Calculated properties

| crystal | space group | system | functional | remark | result |
|---|---|---|---|---|---|
| amorphous GaZnO_x (Ga/Zn = 5/1) | - | O atom (bonded to 3 Ga; 3.70 Å from the defect) at interstitial H (charge +1; as a hydroxyl; nearest metals Ga at 2.3 Å, Ga at 2.5 Å, Zn at 2.6 Å, Ga at 2.6 Å and Zn at 3.1 Å) | r2SCAN meta-GGA | such values missed their lab check; a learned potential made the glass | oxygen-17 quadrupolar coupling C_Q 5.71 MHz; electric field gradient asymmetry parameter 0.27 |
| zinc-blende GaP | F-43m | Rh on Ga's site | DD-RSH-CAM | - | free-to-bound emission linewidth at room temperature (hole capture in charge state -1) 0.28 eV |
| β-phase Si3N4 (0001) surface with areal densities of 6.0 NH2/nm² and 6.0 NH/nm² | - | band of the symmetric N-H stretch of weakly hydrogen-bonded NH2 bonded to Hf and Si (one mode per cell) at the reacting site after the step N-H* + HfCl4 → N-HfCl3* + HCl, cell area 1.5 nm² | rev-vdW-DF2 | such values missed their lab check in r2SCAN+rVV10; the product may have lower forms | wave number (harmonic) 3349 1/cm |
| amorphous In-Ga-Zn oxide (In:Ga:Zn = 2:1:3) | - | Zn atom (bonded to 4 O; 3.10 Å from the defect) at an O vacancy holding one H (charge +1; as H on metal; the missing O was bonded to 1 In, 1 Ga and 1 Zn; nearest metals Zn at 1.9 Å, In at 2.2 Å, In at 3.0 Å, Zn at 3.1 Å and Zn at 3.1 Å) | LAK on r²SCAN geometries | such values missed their lab check; a learned potential made the glass; includes a lasting rearrangement of the glass; the sign means little, as η is near 1 | C_Q(⁶⁷Zn) -18.1 MHz |
| Ga2O3 in the amorphous phase | - | Ga atom (bonded to 4 O; to 5 O without the defect; 2.10 Å from the defect) at an O vacancy (charge +2; the missing O was bonded to 3 Ga; nearest metals Ga at 1.7 Å, Ga at 2.1 Å, Ga at 2.8 Å, Ga at 3.1 Å and Ga at 3.6 Å) | r2SCAN meta-GGA | not checked against measurements; a learned potential made the glass; includes a lasting rearrangement of the glass; without the cell's charged background, about 0.2 eV higher per unit of positive charge; with the core hole its sign may differ | initial-state Ga 1s binding energy relative to the average for gallium in the defect-free film 0.23 eV; initial-state Ga 1s core-level binding energy shift relative to the same atom in the defect-free structure 0.59 eV |
| solid Sc(C5H4SiMe3)3 (C5H4SiMe3 has SMILES C[Si](C)(C)c1cc[cH-]c1) | - | molecular crystal, space group Pbca, 8 formula units per primitive cell, hypothetical packing copied from the Lu analogue | r²SCAN-D4//rev-vdW-DF2 | the same calculation in rev-vdW-DF2 missed its lab check on differences between like compounds | vibrationless sublimation energy Δ_subE at 0 K 128.4 kJ/mol; latent heat of sublimation at 298 K, estimated by subtracting 2RT from the static energy 123.5 kJ/mol; dispersion component (D4) of the static energy of sublimation 97.8 kJ/mol |
| the third intermediate in the aqueous cleavage of the Si-N bond of Si(NH2)2(OH)-NHSiH3 (a cluster model of silicon nitride) by H3PO4 | - | 3 further explicit waters, etchant at 1 mol/L, associative path; at this point: adduct | ωB97M-V/SMD//B3LYP-D4 | - | Wiberg bond index (WBI) for the Si-N bond to the departing group 0.67; charge of the central Si in Knizia's intrinsic atomic orbital scheme 1.75 e; leaving-nitrogen IAO charge -1.20 e |
| interstitial carbon near the interfaces of SiO2 with the two polar faces of 4H-SiC (model 3) | - | 0.6 Å deep in amorphous SiO2 (interface 2, C-face 4H-SiC(000-1)/SiO2), Q = +2: 1 C, 1 O, Q = -2: 1 C, 1 H, 1 O, 1 Si | HSE06 hybrid DFT | one site in one model; includes a wider rearrangement of the stack; the defect moves or rebonds away from this site; this method missed its lab check | effective Hubbard correlation energy U of the defect at charge 0 3.15 eV; effective Hubbard correlation energy U of the defect at charge -1 -0.39 eV |
| isolated Fe adatom on the bare AlN(10-10) surface | - | - | r²SCAN+rVV10 | this method missed its lab check on barriers | hopping diffusion barrier along the second easiest direction 1.351 eV |
| the gas-phase dissociation YCl3(py)⁺ → YCl3 + pyridine⁺ | - | py: pyridine | ωB97M-V//ωB97X-D3(BJ) | not checked against measurements | dissociation energy D_0 1.13 eV |
| reaction [TaO(OH)3(H2O)2] + C6H6O3 ⇌ [Ta(C6H5O3)(OH)4] + 2 H2O in aqueous solution | - | ligand, in any protonation state: maltolate | r²SCAN-D4/SMD//B3LYP-D4 with no outer waters | not checked against measurements, and ωB97M-V/SMD's mean absolute error on binding constants is 9.3 log units | log K at 25 °C 9.8 |
| surface reaction Si3H8(a) → SiH3SiH2(a) + SiH3(a) on Si-terminated TaSi2(10-12) with F preadsorbed at 15.7 atoms nm⁻² | - | surface cell area 1.53 nm² | harmonic transition-state theory on optB88-vdW//rev-vdW-DF2 | the same calculation in rev-vdW-DF2 missed its lab check on clean surfaces' barriers; the surface itself rearranges; the layer rearranges into a lower form than its reference; an adsorbed state may be short-lived; it may split as it lands; the layer has a lower arrangement that the search missed; counts from the reactant's rearranged layer; the search may have missed a lower arrangement of the layer; may include a further rebuilding of the surface; no saddle, and the path may rise further | base-10 logarithm of the forward reaction rate constant in s⁻¹ at 200 °C -12.8; base-10 logarithm of the forward reaction rate constant in s⁻¹ at 300 °C -8.0; base-10 logarithm of the forward reaction rate constant in s⁻¹ at 400 °C -4.7 |
| amorphous InGaZnO_x (In/Ga/Zn molar ratio 3/2/1) | - | O atom (bonded to 1 In, 1 Ga and 2 Zn; 3.09 Å from the defect) at an O vacancy (charge 0; the missing O was bonded to 3 In and 1 Zn; nearest metals In at 1.9 Å, Zn at 1.9 Å, In at 2.1 Å, In at 3.2 Å and Zn at 3.5 Å) | HSE06 on r²SCAN geometries | such values missed their lab check; a learned potential made the glass; it may ionize in a larger cell | oxygen-17 quadrupolar coupling C_Q 2.55 MHz |
| 2H-MoSe2 | P63/mmc | interstitial Au | r²SCAN+rVV10 | - | Bader charge of the Au atom in charge state +1 0.04 e; Bader charge of the Au atom in charge state 0 0.08 e |
| Al3Ru2 | I4/mmm | Ar at a vacancy trap on the Ru sublattice, Ar coordinated by 9 Al and 5 Ru | r2SCAN meta-GGA | - | shortest Ar-Al interatomic distance 2.61 angstrom; shortest Ar-Ru interatomic distance 3.12 angstrom; Ar offset from the closest perfect-lattice Ru position (a vacancy) 0.44 angstrom |
| antipolar orthorhombic (Pbca) ZrO2 with N on 1.56% of the anion sites and F on 1.56% of the anion sites | - | σ = 0, Zr32O62NF supercell | r2SCAN meta-GGA | not checked against measurements | computed energy gap (counting any defect levels) 3.92 eV |
| HfO2 on InGaZn4O7 (both amorphous) | - | O atom (bonded to 1 H at 0.98 Å, 1 Ga at 1.87 Å, 1 Zn at 2.22 Å and 1 In at 2.30 Å; bonded to the added H; 2.3 Å into the amorphous InGaZn4O7 from the interface) at a Zn vacancy with added H (charge +2; spin moment 1 μB; 2.5 Å into the amorphous InGaZn4O7 from the interface) in a stack | PBEsol ΔSCF on HSE06 geometries | atoms' shifts narrowly missed their lab check; one small model of the interface; the mean of any spin-split line; includes a wider rearrangement of the stack; atoms move off their sites; the passivant doesn't stay bonded at the defect | O 1s core-level shift with respect to the mean binding energy in the interior of a-InGaZn4O7 without the defect 1.20 eV |
| the aqueous cleavage of the Si-Br bond of Si(SiH3)3-Br (a cluster model of silicon after a halogen's etch) by HF | - | 4 further explicit waters, etchant at 1 mol/L, associative path | ωB97M-V/C-PCM//B3LYP-D4 | this method missed its lab check | G(reactant complex) − G(separated reactants) at 25 °C 32.9 kJ/mol; relative Gibbs energy of the intermediate adduct (25 °C, separated reactants taken as zero) 1.4 kJ/mol; ΔG of the product complex vs. separated reactants (25 °C) -15.5 kJ/mol |
| α-quartz SiO2 | - | zirconium dopant on a silicon site adjacent to a sulfur dopant on an oxygen site, M_tot = 0 μ_B at q = 0, M_tot = 1 μ_B at q = -1 | HSE06 + one-dimensional multiphonon theory | depends on where the coupling is taken; such values missed their lab check badly, and real capture can be far faster | direct MPE electron capture cross section at room temperature (initial charge 0) 8.6e-15 cm²; direct MPE electron capture cross section at 150 K (initial charge 0) 1.1e-14 cm²; direct MPE electron capture cross section at 450 K (initial charge 0) 7.4e-15 cm²; nonradiative electron capture coefficient at room temperature, direct multiphonon emission, for a center initially in charge state 0 1.4e-07 cm³/s; activation energy of the electron capture cross-section near 300 K, charge state 0 -0.01 eV |
| Ir replacing one Rh atom at a depth of 0.8 Å in Si-terminated RhSi(011) (MnP structure) | - | cell edges b₀ < a₀ < c₀ | rev-vdW-DF2 | this method missed its lab check on pure metals | substitution energy E_sub (Ir on the Rh site, elemental solid reference states) 0.29 eV; energy of segregation from the corresponding site 3.3 Å deep to this site (negative if favorable) 0.02 eV |
| hydroxylated MgO(111), with 13.1 bridging OH per nm² | - | Zn atom (bonded to 2 C, and to O of the surface) of intact adsorbed ZnEt2, coverage 1.09 per nm² | r²SCAN ΔSCF on r²SCAN+rVV10 geometries | its lab check passed, but had no case like this; its calibration, in a metal, may not carry over | Zn 2p3/2 core ionization energy (relative to the vacuum level of the surface with no adsorbate, calibrated using one experimental peak) 1024.72 eV |
| 6-layer MoS2 stacked as AbA BcB CaC AbA BcB AbA (anion sites upper case, cation sites lower case) | - | stacking written from the bottom layer up, anion sites capitalized | rev-vdW-DF2 | not checked against measurements | interplanar spacing across the van der Waals gap between layers 1 and 2 from the bottom 3.016 angstrom; interplanar spacing across the van der Waals gap between layers 2 and 3 from the bottom 3.015 angstrom; interplanar spacing across the van der Waals gap between layers 3 and 4 from the bottom 3.015 angstrom; interplanar spacing across the van der Waals gap between layers 4 and 5 from the bottom 3.015 angstrom; interplanar spacing across the van der Waals gap between layers 5 and 6 from the bottom 3.016 angstrom |
| amorphous InGaO_x (In/Ga = 3/1) | - | O atom (bonded to 3 In and 1 Ga; 1.95 Å from the defect) at an O vacancy (charge +2; the missing O was bonded to 3 In and 1 Ga; nearest metals In at 1.9 Å, In at 2.2 Å, Ga at 2.4 Å, In at 2.6 Å and In at 3.3 Å) | r2SCAN meta-GGA | not checked against measurements; a learned potential made the glass; without the cell's charged background, about 0.2 eV higher per unit of positive charge; with the core hole its sign may differ | initial-state O 1s binding energy relative to the average for oxygen in the defect-free film 0.48 eV; initial-state O 1s core-level binding energy shift relative to the same atom in the defect-free structure 0.69 eV |
| gaseous TiCl3(hmds) | - | name: (bis(trimethylsilyl)amido)trichlorotitanium | ωB97M-V//ωB97X-D3(BJ) | - | N 2p character of the orbital vacated on vertical ionization 50 %; C 2p character of the orbital vacated on vertical ionization 24 %; Cl 3p character of the orbital vacated on vertical ionization 10 %; Ti 3d character of the orbital vacated on vertical ionization 7 %; rms radius of the orbital vacated by ionization without geometry relaxation 2.2 angstrom |